| compound | symmetry | functional | elastic modulus C44 [GPa] | ν_VRH | aggregate compressional wave velocity V_P [km/s] | S-wave velocity of the polycrystalline material [km/s] | elastic Debye temperature θ_D [K] |
|---|---|---|---|---|---|---|---|
| rhombohedral Al₂PtBa | R3m | SevenNet-0 (machine-learned potential) | 14.49 | 0.323 | 3.834 | 1.960 | 221.7 |